Task: estimate the PBE0-D3(BJ)//ωB97X-D3(BJ) result for the gas-phase dissociative ionization e⁻ + ZnMe(O2CH) → ZnMe⁺ + O2CH + 2 e⁻ (remark: not checked against measurements).
Answer: 0 K thermochemical threshold energy 11.72 eV

Task: estimate the r2SCAN result for an In atom (neighbours O at 2.01, 2.04, 2.12 and 2.14 Å; nearest metal Zn at 2.90 Å; 4.53 Å from the defect) at an O vacancy (charge +1; the missing O was bonded to 1 In, 1 Ga and 2 Zn; nearest metals Ga at 1.8 Å, In at 2.3 Å, Zn at 2.3 Å, Zn at 2.5 Å and Zn at 3.4 Å) in amorphous In-Ga-Zn oxide (In:Ga:Zn = 4:1:1) (remark: not checked against measurements; a learned potential made the glass; it may ionize in a larger cell; this method's Ga and In couplings were 30 to 70% too small in two measured radicals; the isotropic part lacks core polarization; this form is never the stable one in HSE06).
Answer: isotropic hyperfine constant A_iso of ¹¹⁵In 113 MHz, smallest-magnitude eigenvalue of the In-115 hyperfine matrix 110 MHz, ¹¹⁵In hyperfine coupling tensor principal component (intermediate in magnitude) 110 MHz and strongest principal hyperfine coupling to the indium-115 nucleus 119 MHz

Task: estimate the DD-PBE0 result for a single O2 molecule in an interstitial position in amorphous 5:1 In-Zn oxide (at a site beside a void where it rests at charge 0 as a triplet O2 molecule, with O bonded to In at 2.64 Å, and O bonded to In at 2.47 Å, Fermi level at the conduction band minimum, against O2 gas) (remark: a learned potential made the glass; not checked against measurements, and a related check on crystals missed; without dispersion; one site in one model).
Answer: formation energy in charge state 0 0.95 eV and formation energy in charge state -1 0.10 eV

Q: What does rev-vdW-DF2 give for CHCHO adsorbed on Mo(111) (remark: this method missed its lab check)?
A: The energy of formation from CH4(g), H2O(g) and H2(g) is 0.95 eV.

Q: What does r2SCAN-D4/SMD//B3LYP-D4 give for the oxidation by CH3COOOH in aqueous solution of the Ge–Si bond in SiGe under native oxide (modeled as a Ge(OSiH3)(SiH3)2-SiH3 cluster) (+3 explicit H2O, 1 M etchant, 1-step oxidation, alternative to the lowest route found) (remark: this method missed its lab check; ωB97M-V's barriers for Ge and SiGe are far above those from measured etch rates)?
A: The free energy of activation ΔG_act (25 °C, max. rise from reactants or any prior minimum) is 53.5 kJ/mol.

Task: estimate the LAK ΔSCF on r2SCAN geometries result for a hydroxyl's O at interstitial H (charge -1; with two electrons trapped on metals) in a-In–Ga–Zn–O with cation ratio In:Ga:Zn = 2:1:1 (remark: a learned potential made the glass; without the cell's charged background, about 0.2 eV higher per unit of positive charge; most sites may ionize in a larger cell; some sites aren't minima in HSE06; most sites include a lasting rearrangement of the glass; most sites are probably less stable than at charge +1).
Answer: O 1s BE shift vs. the defect-free film's O mean (average of 27 sites) 1.25 eV, lowest of 27 site-resolved oxygen 1s binding-energy shifts, with the oxygen mean in the defect-free film taken as zero 0.14 eV, XPS binding-energy shift of O 1s from the oxygen average in the defect-free film (highest value among 27 sites) 2.59 eV, O 1s core-level binding energy shift relative to the O average in the defect-free film, averaged over the 5 sites bonded to 2 In and 1 Zn 1.24 eV, average O 1s chemical shift for oxygen bonded to 3 In (6 sites, relative to the mean oxygen binding energy in the defect-free film) 1.31 eV and O 1s core-level binding energy shift relative to the O average in the defect-free film, averaged over the 4 sites bonded to 1 In and 1 Ga 1.14 eV

Q: What does ωB97X-D3(BJ) give for gaseous NbCl5(AsH3)⁺ (doublet, in loosely held pieces, cation of: (arsine)pentachloroniobium) (remark: DFT may falsely share the charge between the ion's pieces)?
A: The Nb Hirshfeld charge is 0.77 e, the lowest Cl Hirshfeld atomic charge is -0.12 e, the most positive Cl net atomic charge by Hirshfeld partitioning is -0.03 e, the spin population (Hirshfeld) of the niobium atom is 0.02, the lowest Hirshfeld spin population (Nα − Nβ) on one Cl atom is 0.01 and the highest chlorine atomic spin population (Hirshfeld) is 0.26.

Task: estimate the r2SCAN result for an O atom (bonded to 1 In and 3 Zn; 3.92 Å from the defect) at an O vacancy (charge +2; the missing O was bonded to 1 Ga and 2 Zn; nearest metals Zn at 2.2 Å, Ga at 2.3 Å, Zn at 2.5 Å, Zn at 3.1 Å and Ga at 3.7 Å) in low-density amorphous InGaZnO4 (5.53 g/cm³) (remark: not checked against measurements; a learned potential made the glass; without the cell's charged background, about 0.2 eV higher per unit of positive charge; with the core hole its sign may differ).
Answer: initial-state O 1s core-level binding energy shift relative to the O average in the defect-free film -0.01 eV and change in the atom's initial-state O 1s binding energy on introducing the defect -0.01 eV

Task: estimate the r2SCAN+rVV10 result for pinacolborane adsorbed on non-crystalline HfO2 with 6.7 surface OH groups per square nanometer (1.19 nm² supercell) (remark: includes a surface proton's move; one patch of a glass that a learned potential made).
Answer: d_min(B_molecule–O_surface) 1.43 angstrom, d_min(O_molecule–Hf_surface) 2.28 angstrom, d_min(O_molecule–H_surface) 1.69 angstrom, maximum fractional increase in the molecule's B-O bond length upon adsorption 11 % and Bader charge of the adsorbate 0.04 e

Task: estimate the r2SCAN-D4//PBE0-D3(BJ) result for the gas-phase reaction InCl2(NEtMe) → InHCl2 + MeN=CHMe (remark: not checked against measurements).
Answer: ΔH_298K for the reaction 76.8 kJ/mol

Task: estimate the r2SCAN+rVV10 result for an O vacancy near the interface of amorphous HfO2 on monolayer WS2 (2.1 Å into the amorphous HfO2 from interface 1, total charge +1, reaction: H in the O vacancy → the vacancy + H on a nearby anion) (remark: one path at one site in one model; the products have a lower arrangement; only H's modes are counted; not checked against measurements).
Answer: zero-point energy correction to the forward activation energy, with hydrogen -0.059 eV, ZPE(TS) − ZPE(initial state), D isotope -0.042 eV, zero-point energy correction to the reverse barrier for hydrogen -0.163 eV, zero-point vibrational energy correction to the reverse activation barrier, deuterium isotope -0.115 eV, ΔZPE of reaction for H 0.104 eV and ΔE_ZPE (reaction, D) 0.073 eV

Task: estimate the transition-state theory on r2SCAN+rVV10 result for bis(tert-butylimido)bis(dimethylamido)molybdenum adsorbed on a full inhibitor layer of bis(dimethylamino)dimethylsilane (bound by SiMe2(NMe2)2 → SiC4H12N* + C2H6N*; 1.1 per nm²) on clean TiN (100) facet (1.78 nm² supercell) (remark: not checked against measurements; with estimated vibrations).
Answer: activation energy for molecular desorption from the Arrhenius equation at 250 °C 0.79 eV, log10 of the desorption prefactor of the molecularly adsorbed species in s⁻¹ at 250 °C 19.7, 150 °C rate constant for desorption as the intact molecule, as log10(k/s⁻¹) 10.3 and 250 °C rate constant for desorption as the intact molecule, as log10(k/s⁻¹) 12.1

Q: What does RPBE give for a threefold-coordinated N with a dangling bond (bonded to three Ga) near Si3N4/GaN interfaces on polar GaN faces (0.9 Å into the GaN from interface 2, the N face, (000-1), of GaN against Si3N4, total charge 0, reaction: N-H + H′2 → N-H′ + HH′) (remark: one path at one site in one model; not checked against measurements)?
A: The initial state (IS) energy with the noninteracting neutral passivated defect and H2 gas molecule as the reference is 0.51 eV, the energy of the transition state with respect to a lone neutral passivated site and a free H2 molecule is 2.61 eV and the energy of the reaction end point, taking the isolated charge-neutral passivated site plus H2(g) as zero is 1.23 eV.

Q: What does transition-state theory on rev-vdW-DF2//r2SCAN+rVV10 (no better than guessing on published processes) give for the initial uptake of trimethylaluminium after the inhibitor aniline (100 Pa; a full layer wherever it stays) on pair of bare W(110) and, as its reference, amorphous SiO2 with 4.1 OH/nm² (precursor pressure of 10 Pa) (remark: this method missed its lab check on sticking probabilities; first steps on ideal surfaces, not a film's selectivity; one patch of a glass that a learned potential made; the limits are for a further step that takes 1 s or no time; the slab has a lower form; this approach missed its lab check on selectivity; uptake on W(110) is rough)?
A: The minimum log10 ratio of the uptake rate on W(110) to that on SiO2 at 150 °C is -1.6, the minimum log10 ratio of the uptake rate on W(110) to that on SiO2 at 250 °C is -5.0, the minimum log10 ratio of the uptake rate on W(110) to that on SiO2 at 350 °C is -7.3, the upper bound on log10 of the uptake-rate ratio, W(110) to SiO2, at 150 °C is 0.0, the upper bound on log10 of the uptake-rate ratio, W(110) to SiO2, at 250 °C is 0.0 and the upper bound on log10 of the uptake-rate ratio, W(110) to SiO2, at 350 °C is 0.0.

Q: What does TASK give for a near-interfacial V_Si center in a HfO2-on-Si(001) stack (in Si, 3.1 Å from interface 1 (upper Si(001) face in contact with HfO2), site coordinated by 4 Si) (remark: one site in one model; a metastable level in HSE06; the same calculation in HSE06 missed its lab check)?
A: The -1/-2 trap level above the silicon valence band edge is 0.79 eV.

Task: estimate the rev-vdW-DF2 result for the reaction Ru(EtCp)(dmpd)* → Ru(cyclo[C(CHCH3)CHCHCHCH])(dmpd)* + H* on Ru(0001) precovered with 1.3 dmpd per nm² (1.59 nm² cell, dmpd: 2,4-dimethylpentadienyl) (remark: this method missed its lab check on clean surfaces' barriers).
Answer: reaction barrier measured from the adsorbed reactant 0.53 eV

Q: What does r2SCAN+rVV10//rev-vdW-DF2 give for the reaction Co(C2H5)Cl* → CoCl* + C2H5* on Co(0001) (remark: the same calculation in rev-vdW-DF2 missed its lab check)?
A: The reaction barrier measured from the adsorbed reactant is 0.46 eV.

Task: estimate the r2SCAN+rVV10 result for polar Pca2₁ Hf0.5Zr0.5O2 containing Sc on 6.25% of cation sites together with compensating O-site vacancies on 1.56% of O sites (film orientation (001), +1% biaxial strain, single quasi-random Hf15Zr15Sc2O63 supercell, lowest unconstrained path located for switching 32 formula units) (remark: not checked against measurements; the path passes a structure below both polar states).
Answer: ΔEsw (switching barrier) 27.8 meV per formula unit

Task: estimate the DD-RSH-CAM result for iron at the tantalum position (FeTa) in orthorhombic Ta3N5 (Wyckoff position 4c, coordinated by 6 N at an average distance of 2.08 Å).
Answer: r_min(Fe–N), charge state q = +4 1.96 angstrom, Fe off-site displacement, q = +4 0.39 angstrom, r_min(Fe–N), charge state q = +3 2.03 angstrom, Fe off-site displacement, q = +3 0.31 angstrom, r_min(Fe–N), charge state q = -2 2.02 angstrom and Fe off-site displacement, q = -2 0.07 angstrom

Q: What does r2SCAN give for antipolar orthorhombic (Pbca) ZrO2 with Ca on 3.12% of the cation sites and compensating vacancies on 1.56% of the O sites (clamped to the polar phase's (001) plane at +1% biaxial strain, in its own lowest orientation, one quasi-random Zr31CaO63 cell) (remark: not checked against measurements)?
A: The ΔE vs. polar Pca21 film is -11.6 meV per formula unit.

Q: What does rev-vdW-DF2 give for the band of the bend of OH bonded to three In (the lower in wavenumber of 2 such; 3 modes per cell) on hydroxylated bixbyite-type In2O3(111) (3.4 bridging OH nm⁻²) (cell area 1.8 nm²) (remark: such values missed their lab check in r2SCAN+rVV10)?
A: The intensity-weighted average harmonic wavenumber is 564 1/cm.

Task: estimate the transition-state theory on rev-vdW-DF2//r2SCAN+rVV10 result for the reaction N-H* + SiMe3(NMe2) → N-SiMe3* + HNMe2 (SiMe3(NMe2) = (dimethylamino)trimethylsilane) on NH2/H-terminated Si(100)-(2×1) (one of each per dimer, all NH2 on the same side of the dimer row) (1.18 nm² slab cell, gas phase at 10 Pa) (remark: this method missed its lab check on sticking probabilities).
Answer: Ea(from adsorbed state, 250 °C) in the Arrhenius rate law 1.18 eV, common logarithm of the forward reaction rate coefficient (per second, from the adsorbed state) at 250 °C -0.7, decadic logarithm of the reverse reaction rate constant, k in s⁻¹, at 250 °C -2.4 and log10 of the reactive sticking probability at 250 °C -14.3

Task: estimate the r2SCAN + T-matrix and Boltzmann transport result for interstitial hydrogen (H_i) in cubic BAs (N_defect = 1e20 cm^-3, charge state -1, free-carrier scattering omitted) (remark: this method missed its lab check on dopants that give free carriers).
Answer: average phonon-defect scattering rate at 1.5 THz 0.19 ns⁻¹, average phonon-defect scattering rate at 2 THz 0.65 ns⁻¹, average phonon-defect scattering rate at 3 THz 5.2 ns⁻¹, average phonon-defect scattering rate at 4 THz 33 ns⁻¹, average phonon-defect scattering rate at 6 THz 40 ns⁻¹ and average phonon-defect scattering rate at 8 THz 32 ns⁻¹

Task: estimate the LDA result for brookite TiO2 with 4 Ga for Ti and 2 O vacancies in 8 formula units (lowest-energy config. found, stress σ = 0) (remark: the same calculation in r2SCAN+rVV10 missed its lab check; the rutile cell is probably only metastable; these methods wrongly put other TiO2 phases below rutile; the brookite cell's phonons weren't tested).
Answer: ΔE vs. rutile -118.1 meV per formula unit

Task: estimate the transition-state theory on r2SCAN+rVV10 result for the reaction Si-O + HCl → Si-Cl + H-O of one molecule with one Si-O bond in OSG (SiCOH) with one methyl group per Si atom (modeled as Si22C22O33H66) (at one 1.64 Å bond picked for a low transition state, with the attacked Si bonded to O at 1.62, O at 1.64, O at 1.65 and C at 1.84 Å, and the leaving O to 2 Si at an angle of 127° to the bond) (remark: not checked against measurements; the glass is a bond-switching model; rough, as the saddle's unstable mode wasn't resolved; no tunnelling or back reaction).
Answer: base-10 logarithm of the ZPE-inclusive rate prefactor in s⁻¹ at 900 °C 11.5

Q: What does HSE06 give for a Ru vacancy in a stack of amorphous SiO2 between Ru(0001) electrodes with 1.1 more O per nm² (in the electrode, 4.2 Å from interface 1, coordinated by 12 Ru, 10.5×10¹³ cm⁻²) (remark: one site in one model; run without spin; a hybrid's energy for a metal is a doubtful reference; not checked against measurements)?
A: The formation energy at the electrode's Fermi level (against hcp Ru) is 3.02 eV.

Task: estimate the a collision-limit estimate on CCSD(T)//PBE0-D3(BJ) result for the gas-phase reaction V(O)Et3 → V(O)Et2 + Et (remark: not checked against measurements).
Answer: log10 of an upper bound on the high-pressure rate constant in s⁻¹ at 200 °C -3.9, log10 of an upper bound on the high-pressure rate constant in s⁻¹ at 300 °C 0.0 and log10 of an upper bound on the high-pressure rate constant in s⁻¹ at 400 °C 2.8

Task: estimate the rev-vdW-DF2 on r2SCAN+rVV10 geometries result for the reaction Si-CH3 + HCl → Si-Cl + CH4 of one molecule with one Si-CH3 bond in organosilicate glass (SiCOH) with two methyl groups to three Si (modelled as Si27C18O45H54) (at one 1.84 Å bond picked for a low transition state, with the attacked Si bonded to 3 O and 1 C, and the leaving C to 3 H and 1 Si at angles of 109°, 112° and 112° to the bond) (remark: the same calculation in r2SCAN+rVV10 missed its lab check on reaction energies; the glass is a bond-switching model).
Answer: E_products − E_reactants (free molecule and empty glass as reactants, byproduct removed to the gas phase) -1.02 eV

Task: estimate the scalar-relativistic CCSD(T) result for the V + Cs system (two neutral atoms in free space) (lowest-energy state found, with respect to the isolated atoms) (remark: not checked against measurements).
Answer: interaction potential at an internuclear distance of 0.9 Å 272.0 eV, interaction potential at an internuclear distance of 1 Å 180.2 eV, interaction potential at an internuclear distance of 1.1 Å 118.7 eV, interaction potential at an internuclear distance of 1.2 Å 80.21 eV, interaction potential at an internuclear distance of 1.3 Å 54.46 eV and interaction potential at an internuclear distance of 1.4 Å 36.85 eV

Q: What does r2SCAN+rVV10 give for the reaction AlCl* + 2 F* → AlF2Cl(g) at the added Al atom (originally bonded to 5 F) on defective α-AlF3(01-12) surface with one AlF3 added as an ad-unit (1.92 nm² surface cell) (remark: not checked against measurements)?
A: The etch product desorption energy is 3.41 eV.

Task: estimate the rev-vdW-DF2//r2SCAN+rVV10 result for the etch reaction LaF3(s) + 2 CH4(g) → LaF(CH3)2(g) + 2 HF(g) of bulk LaF3 crystal (P-3c1) (remark: only r2SCAN+rVV10 has a lab check's verdict).
Answer: overall reaction energy per atom removed 9.58 eV

Task: estimate the LAK on r2SCAN geometries result for an O atom (bonded to 1 In and 3 Ga; 2.74 Å from the defect) at interstitial H (charge -1; as H on metal; nearest metals Ga at 1.6 Å, Zn at 1.8 Å, Ga at 3.0 Å, Ga at 3.3 Å and Zn at 3.4 Å) in a-In–Ga–Zn–O with cation ratio In:Ga:Zn = 1:3:2 (remark: such values missed their lab check; a learned potential made the glass; usually not the lowest form at this charge).
Answer: C_Q(¹⁷O) 0.93 MHz